| Compound | Symmetry | Functional | Result |
|---|---|---|---|
| tetragonal NbPd<sub>6</sub>In | P4/mmm | DFT (r2SCAN) | bare conduction-electron plasma energy E<sub>p</sub> 2.39 eV; solar absorptance of an opaque sample 37 %; T<sub>lum</sub> (film thickness 10 nm) 10 %; mean interband ε″ (800–2500 nm) 43 |
| orthorhombic TiFeNiPt | Pmmm | DFT (r2SCAN) | bare conduction-electron plasma energy E<sub>p</sub> 3.78 eV; lowest-energy plasmon 11.93 eV; solar absorptance of an opaque sample 39 %; T<sub>lum</sub> (film thickness 10 nm) 10 %; spectral width of the hyperbolic regime 0.00 eV; mean interband ε″ (800–2500 nm) 27 |
| FeRhAl2 | P4/mmm | DFT (r2SCAN) | bare conduction-electron plasma energy E<sub>p</sub> 3.31 eV; lowest-energy plasmon 20.40 eV; plasmonic quality factor −ε<sub>1</sub>/ε<sub>2</sub> at 633 nm 0.50; solar absorptance of an opaque sample 41 %; T<sub>lum</sub> (film thickness 10 nm) 34 %; spectral width of the hyperbolic regime 0.00 eV |
| tetragonal Mo<sub>2</sub>NiB<sub>2</sub> | - | DFT (r2SCAN) | bare conduction-electron plasma energy E<sub>p</sub> 4.25 eV; lowest bare plasma energy over all polarisations 4.00 eV; plasmonic quality factor −ε<sub>1</sub>/ε<sub>2</sub> at 633 nm 0.02; solar absorptance of an opaque sample 41 %; T<sub>lum</sub> (film thickness 10 nm) 19 %; spectral width of the hyperbolic regime 0.00 eV |
| rhombohedral Fe<sub>2</sub>Co<sub>3</sub> | R-3m | DFT (r2SCAN) | bare conduction-electron plasma energy E<sub>p</sub> 7.33 eV; lowest-energy plasmon 8.79 eV; plasmonic quality factor −ε<sub>1</sub>/ε<sub>2</sub> at 633 nm 0.12; solar absorptance of an opaque sample 35 %; T<sub>lum</sub> (film thickness 10 nm) 29 %; spectral width of the hyperbolic regime 0.00 eV |
| tetragonal Ca<sub>4</sub>Sb<sub>2</sub>N | I4/mmm | r2SCAN+rVV10 | bare conduction-electron plasma energy E<sub>p</sub> 2.49 eV; lowest bare plasma energy over all polarisations 2.09 eV; lowest-energy plasmon 1.53 eV; energy width of the transparent range above the plasmon 1.06 eV; solar absorptance of an opaque sample 68 %; T<sub>lum</sub> (film thickness 10 nm) 91 % |
| RuPd2Pt2 | R-3m | DFT (r2SCAN) | bare conduction-electron plasma energy E<sub>p</sub> 6.24 eV; lowest bare plasma energy over all polarisations 5.08 eV; plasmonic quality factor −ε<sub>1</sub>/ε<sub>2</sub> at 633 nm 1.1; solar absorptance of an opaque sample 20 %; T<sub>lum</sub> (film thickness 10 nm) 15 %; spectral width of the hyperbolic regime 0.00 eV |
| hexagonal YMg<sub>3</sub>Ag<sub>2</sub> | P6<sub>3</sub>/mmc | DFT (r2SCAN) | bare conduction-electron plasma energy E<sub>p</sub> 4.43 eV; lowest bare plasma energy over all polarisations 4.21 eV; lowest-energy plasmon 11.25 eV; plasmonic quality factor −ε<sub>1</sub>/ε<sub>2</sub> at 633 nm 0.89; solar absorptance of an opaque sample 31 %; T<sub>lum</sub> (film thickness 10 nm) 34 % |
| monoclinic MgNi<sub>2</sub>As<sub>2</sub> | C2/m | DFT (r2SCAN) | bare conduction-electron plasma energy E<sub>p</sub> 4.66 eV; lowest bare plasma energy over all polarisations 3.97 eV; lowest-energy plasmon 17.64 eV; solar absorptance of an opaque sample 45 %; T<sub>lum</sub> (film thickness 10 nm) 29 %; spectral width of the hyperbolic regime 0.00 eV |
| Ti3GaN | P4/mbm | DFT (r2SCAN) | bare conduction-electron plasma energy E<sub>p</sub> 2.44 eV; lowest bare plasma energy over all polarisations 2.30 eV; lowest-energy plasmon 16.24 eV; solar absorptance of an opaque sample 47 %; T<sub>lum</sub> (film thickness 10 nm) 23 %; spectral width of the hyperbolic regime 0.00 eV |
| rhombohedral CaAg<sub>4</sub>In<sub>2</sub>Ga | R-3m | DFT (r2SCAN) | bare conduction-electron plasma energy E<sub>p</sub> 6.14 eV; lowest bare plasma energy over all polarisations 5.51 eV; lowest-energy plasmon 10.55 eV; plasmonic quality factor −ε<sub>1</sub>/ε<sub>2</sub> at 633 nm 0.78; solar absorptance of an opaque sample 25 %; T<sub>lum</sub> (film thickness 10 nm) 20 % |
| monoclinic Y<sub>4</sub>PTe<sub>2</sub>Se | P2/m | r2SCAN+rVV10 | bare conduction-electron plasma energy E<sub>p</sub> 3.29 eV; lowest bare plasma energy over all polarisations 2.41 eV; lowest-energy plasmon 16.41 eV; solar absorptance of an opaque sample 56 %; T<sub>lum</sub> (film thickness 10 nm) 57 %; spectral width of the hyperbolic regime 0.67 eV |